Simulation summary

formula, symmetry, method, computed electronic band gap [eV], lab value
YZrFe₆B₄, Pmmm, r2SCAN, 0.0, -
Pd₈AuZn₂, C2/m, r2SCAN, 0.0, -
Ba7Cu8PdSi16O48, Cm, HSE06, 3.2, -
W₂MoGa, P4/nmm, r2SCAN, 0.0, -
Na2NiAl10O17, R-3m, HSE06, 4.9, -
Li₄CdTe₃, C222₁, HSE06, 2.7, -
Ca4NiGe3, C2/m, r2SCAN, 0.0, -
Bi4Ti3O12, Cc, HSE06, 3.8, Bi4Ti3O12 (phase not stated): band gap 2.9 eV (photocatalyst sample)